compound & space group & theory & result \\
\hline
hexagonal TaIrZn & P$\bar{6}$2m & r2SCAN & real part of the dielectric function at 633 nm 11; imaginary part of the dielectric function at 633 nm 25 \\
Ca4Pt3 & R-3m & r2SCAN & mean Bader charge on calcium atoms 1.33 e; mean Bader charge on platinum atoms -1.78 e \\